Simulation summary

Crystal, Symmetry, Method, "Volume by a learned potential, on a structure that it relaxed and DFT didn't [Å³ per atom]", "Formation energy by a learned potential, on a structure that it relaxed and DFT didn't [eV per atom]", "Energy above rivals by a learned potential, on a structure that it relaxed and DFT didn't [meV per atom]"
Ni3 P2, #155, "a learned potential, on a structure that the potential relaxed and DFT didn't", 13.13, -0.383, 131
Mo2O5 (molybdenum pentoxide), #14, "a learned potential, on a structure that the potential relaxed and DFT didn't", 11.51, -1.961, 28